{"compound": "CaTaB4 (calcium tantalum boride)", "space_group": "P6/mmm", "method": "DFT-r2SCAN", "resistivity at 300 K [μΩ cm]": 18.5}
{"compound": "PrLi2IBr2", "space_group": "R3m", "method": "PBEsol, fully quasi-harmonic", "mean linear thermal expansion at 300 K in the full quasi-harmonic approximation by PBEsol [10⁻⁶/K]": 42.3}